DFT results

amorphous InGaZnO4 (cooled at 3 K/ps), O atom (of a hydroxyl; neighbours In at 2.17 Å (which has 6 O), In at 2.18 Å (6 O), In at 2.37 Å (4 O); H at 0.990 Å; 0.99 Å from the defect) at interstitial H (charge -1; as a hydroxyl; nearest metals Zn at 2.2 Å, In at 2.6 Å, Ga at 2.6 Å, In at 2.7 Å and In at 2.8 Å) by LAK ΔSCF on r²SCAN geometries (remark: a learned potential made the glass; metals trap two of the electrons, and in HSE06 such forms are almost never as stable as charge +1; includes a lasting rearrangement of the glass; without the cell's charged background, about 0.2 eV higher per unit of positive charge) => ΔBE(O 1s) relative to the O mean in the defect-free film 1.33 eV